Calculated properties

rev-vdW-DF2 predicts that the decomposition of adsorbed cyclic CH(O)CHCHCHCH to adsorbed cyclopentadienyl and adsorbed atomic oxygen on the (101̄1) surface of ruthenium (remark: not checked against measurements) has a reaction energy E_rxn, non-interacting separate adsorbates of -1.26 eV.